Simulation summary

Compound, Symmetry, System, Theory, Remark, Result
"*(CH₃)₃CNH₂ → *CH₃C(CH₂)(CH₃)NH₂ + *H on CH₂CHCHCH₂*-precovered Ru(0001), 2.0 CH₂CHCHCH₂* nm⁻²", -, 1.02 nm² surface supercell, RPBE//rev-vdW-DF2, any barrier to entering the layer is left out, "transition-state level on the energy profile, with the gas-phase reactant as zero 1.31 eV"
rutile SnO₂, P4₂/mnm, "substitutional Au impurity at the Sn site (AuSn), total magnetic moment 0 μB for q = +1 and 1 μB for q = 0", DFT-HSE06, such values missed their lab check, "reorganization energy in charge state +1, from the optimized geometry of charge state 0 1.14 eV; S_HR in charge state +1, from the geometry of charge state 0 20; energy of the effective phonon mode at charge +1, 1D configuration coordinate for the +1/0 transition 54 meV; reorganization energy in charge state 0, from the optimized geometry of charge state +1 1.16 eV; S_HR in charge state 0, from the geometry of charge state +1 23; energy of the effective phonon mode at charge 0, 1D configuration coordinate for the +1/0 transition 46 meV"
"2H-WSe₂:Fe (P63/mmc, [Fe] = 6.7×10²⁰ cm⁻³, 4.17% of W sites)", -, "bulk layered crystal, neutral periodic doping, lattice not relaxed after doping (undoped r2SCAN+rVV10), site symmetry -6m2, without SOC", TASK on r2SCAN+rVV10 geometries, "not checked against measurements; another form is close in energy, and other methods may prefer it", "energy of the conduction-band valley at fractional position 0.25 along the K→H line relative to the conduction-band minimum, undoped host 0.097 eV; depth of the valence valley at K below the valence band edge in the undoped host 0.222 eV"
BH₃* dissociation into BH₂* + H* on the Ir(111) surface at an acac coverage of 1.9 nm⁻², -, "1.61 nm² cell, acac: acetylacetonate", harmonic transition-state theory on RPBE//rev-vdW-DF2, any barrier to entering the layer is left out; the saddle is mainly another motion than the bond's breaking; further bonds break past the saddle, "log10 γ (reaction probability per gas-phase collision with the surface, no blocking by the layer, 300 °C) 0.0"
Ti₂CN, I4₁/amd, "V_N–O complex, oxygen with 6 Ti in its first coordination shell", DFT-r2SCAN, "not checked against measurements; the lowest interstitial has a host atom off its site, which may take a high barrier to reach; in the undisturbed crystal it would dissolve less, bind to vacancies much more strongly and perhaps move faster", "interstitial O–vacancy binding energy without zero-point correction (positive = attractive) 5.68 eV; binding energy E_b between the vacancy and the O interstitial (zero-point vibrations included, positive if binding is favourable) 5.68 eV"
SiH₃ on Mo₃Si(110) with Si termination and an F precoverage of 14.8 per nm², -, 1.35 nm² surface supercell, rev-vdW-DF2, this method missed its lab check on clean surfaces; the surface itself rearranges; the layer rearranges into a lower form than its reference; the layer has a lower arrangement that the search missed; may include a further rebuilding of the surface, formation energy relative to SiH₄(g) and H₂(g) -0.13 eV; ΔΔE_ads vs. clean surface (positive = weaker binding) 1.05 eV
"transition state 2 of the aqueous-phase Zn(OH)(H₂O)₂-SeH + HBr reaction (Zn–Se scission, cluster model of ZnSe)", -, "3 further explicit waters, etchant at 1 mol/L, its parts already together, a path on which the metal first binds the new group; at this point: Zn-Se breaks", B3LYP-D4/C-PCM, -, d(Zn–Se) for the bond to the leaving group 3.212 Å; imaginary-mode frequency ν_i (magnitude) 61 1/cm
wurtzite GaN, P6₃mc, "complex formed by a substitutional Fe impurity at the Ga site and a Be interstitial (Fe_Ga–Beᵢ), lowest-energy configuration for each charge state", DFT-HSE06, not checked against measurements, "ΔE_f (q = 0) at a hydrostatic volume change ΔV/V_0 = -1.5% 197 meV; ΔE_f (q = 0) at a hydrostatic volume change ΔV/V_0 = +1.5% -194 meV; E_form(ε_biax = -2%) − E_form(ε_biax = 0), (001) plane, q = 0 400 meV; E_form(ε_biax = +2%) − E_form(ε_biax = 0), (001) plane, q = 0 -447 meV; change in defect formation energy at -1% strain under uniaxial stress along [100] for charge state 0, most favorable orientation 71 meV; change in defect formation energy at +1% strain under uniaxial stress along [100] for charge state 0, most favorable orientation -78 meV"
diamond cubic Si, -, "complex formed by Se at a substitutional site and Sn at a substitutional site (SeSi–SnSi), lowest-energy configuration for each charge state", DD-r2SCAN, -, "relaxation volume for q = +2, E_F at the VBM 16.8 Å³; relaxation volume at charge +2, Fermi level at the bottom of the conduction band 11.4 Å³; biaxial strain coefficient of the formation energy ((001) plane, tensile strain positive) in charge state +2, Fermi energy at the valence-band maximum -132 meV/%; lowest slope of formation energy vs. tensile strain among defect orientations, uniaxial stress along [110], charge +2, Fermi level at the valence band maximum -65 meV/%; maximum strain derivative of the defect formation energy over orientations, uniaxial tension along [110], charge state +2, Fermi level at the VBM -58 meV/%"
bare monoclinic HfO2(001), -, "Cl atom (bonded to Ti; one of 2 alike) of intact adsorbed TiCl4, coverage 0.95 per nm²", HSE06 ΔSCF on r2SCAN+rVV10 geometries, "its lab check passed, but had no case like this; the surface is metastable, as it has a lower form; at best metastable, as a reacted form is lower", BE(Cl 2p3/2) relative to E_vac of the surface prior to adsorption (single-line experimental calibration) 204.52 eV
the aqueous oxidation of the Al-As bond of Al(OH)2(H2O)-AsH2 (a cluster model of AlAs) by Br2, -, "3 further explicit waters, etchant at 1 mol/L, multistep oxidation", ωB97M-V/SMD//B3LYP-D4, "this method missed its lab check; the change with temperature is unreliable; rough, as its top isn't a saddle; the metal has fewer neighbors than in many solids, so may react far more easily than its film; the metal may hold too few waters; ωB97M-V's barriers on metals are below measured ones", "effective activation Gibbs energy at 80 °C (maximum rise above the lowest preceding minimum, reactants included) 16.6 kJ mol⁻¹; log10 of the Eyring rate constant per bond (s⁻¹) at 80 °C and 1 M etchant 10.4"
O-deficient site (V_O) with added H close to the a-ZrO₂/a-SiO₂ interface, -, "in the amorphous ZrO₂, 1.2 Å away from interface 1", DFT-HSE06, one site in one model; the passivant doesn't stay bonded at the defect; its depth differs with its charge, "integrated spin density in charge state +3 0.00 Bohr magnetons; shortest bond distance from the H atom, to a neighbouring O, charge state +3 0.984 Å; IAO charge of the H atom, charge state +3 0.39 e"